Computed values

At the r2SCAN level, Ca$_2$TiSiO$_6$ (No. 225) shows a density of 4.11 g/cm³, a signed distance to the hull of all other phases (positive above) of 82 meV atom⁻¹ and an E$_{coh}$ per atom of 6.34 eV atom⁻¹. At the HSE06 level, NaZnSb (Pnma) shows a calculated smallest valence-to-conduction band separation at the same k-point of 0.94 eV. At the r2SCAN level, Zn$_3$SeS$_2$ (No. 31) shows an electron DOS mass of 0.171 m_e, a smallest principal value of the conduction-band effective mass tensor of 0.175 m_e, an electron effective mass in the heaviest direction of 0.177 m_e, a vertical energy gap from the conduction band edge to the next band up of 1.24 eV, a density of states effective mass of holes m$_{dh}$ of 1.341 m_e and a m$_h$* along the lightest direction of 0.218 m_e. At the r2SCAN+rVV10 level, Be(OH)F (No. 33) shows a net spin moment of 0.00 Bohr magnetons per atom. According to r2SCAN+rVV10, AuAlGeS$_4$ (No. 82) has a formation energy from the elements of -0.58 eV atom⁻¹. According to r2SCAN, Li$_2$MgSiS$_4$ (No. 31) has a calculated bandgap energy of 3.80 eV. According to r2SCAN+rVV10, K$_2$NbO$_3$Cl (No. 39) has a net spin moment of 0.00 Bohr magnetons per atom. According to r2SCAN, for the best-conducting or the mean polarisation, Sc3TaC2 (R-3m) (remark: above a zero of ε1 at 1.52 eV that is too damped to count) has a lowest plasmon resonance energy (max-conductivity or avg. polarization) of 16.25 eV.